Simulation summary

Task: estimate the r²SCAN result for the (100) surface of Gd2S3-type scandium oxide (film thickness 5.6 Å).
Answer: theoretical VBM–CBM gap 3.98 eV
In the lab, bulk Sc2O3 (cubic, Ia-3) shows a band gap of 6.0 eV.

Q: What does WC give for the (001) surface of monoclinic Au9Mg2 [C2/m] (film thickness 12.4 Å)?
A: The electronic DOS in a window of about ±0.2 eV centered on the Fermi energy is 0.293 states/eV per atom.

Task: estimate the MACE-MPA-0 (machine-learned potential) result for monoclinic NiMnPd6S8 [P2/m].
Answer: K0 110 GPa

Q: What does r²SCAN give for the (11-20) surface of hexagonal AlGaBa [P-6m2] (film thickness 17.7 Å)?
A: The WF is 3.15 eV.

Task: estimate the TASK result for the (100) surface of tetragonal CrFeYSi2 [I-4m2] (film thickness 5.8 Å).
Answer: electronic DOS in a window of about ±0.2 eV centered on the Fermi energy 0.537 states/eV per atom, spin polarization ratio near the Fermi energy 2.38 % and maximum atom-resolved spin moment 3.695 μ_B

Q: What does LDA give for Ba4Ir2CuAu [Pm] (remark: doubtful: it includes the strain energy of another functional's geometry)?
A: The energy relative to the composition-weighted average of Ba2IrCu and Ba2IrAu in their R3m forms is -0.690 meV/atom.

Task: estimate the BLYP result for the Zr(Hf) defect in cubic AlCuIrHf [F-43m] (1 in every 8 substituted).
Answer: electronic DOS in a window of about ±0.4 eV centered on the Fermi energy 0.567 states/eV per atom

Task: estimate the PET-OMat-S (machine-learned potential) result for MgBeHg4S6 [Cm].
Answer: VRH shear modulus G 19.90 GPa, VRH Young's modulus 53.34 GPa, maximum zone-centre phonon frequency ω_max of the modelled cell 474.0 cm⁻¹, energy relative to the composition-weighted average of MgHg2S3 and BeHg2S3 in their Cmc21 forms 7.431 meV/atom, Voigt-Reuss-Hill Poisson ratio ν_VRH 0.340 and polycrystalline longitudinal elastic wave velocity vl 3.693 km s⁻¹

Task: estimate the HSEsol result for the (100) surface of tetragonal Ti3ZrGe2 [I4mm] (film thickness 3.7 Å).
Answer: WF 3.65 eV

Q: What does GGA-PBEsol give for the (10-10) surface of hexagonal Al3RhNb2 [P63/mmc] (film thickness 4.5 Å)?
A: The electronic DOS in a window of about ±0.2 eV centered on the Fermi energy is 0.961 states/eV per atom.

Task: estimate the GGA-PBEsol result for HfPdCuGa [F-43m].
Answer: softest optical mode frequency at q = 0 (negative if unstable) 117.3 cm⁻¹

Task: estimate the HSE06 result for the (10-10) surface of YAgAl [P-62m] (6.2 Å film) (remark: doubtful).
Answer: electronic DOS in a window of about ±0.2 eV centered on the Fermi energy 0.605 states/eV per atom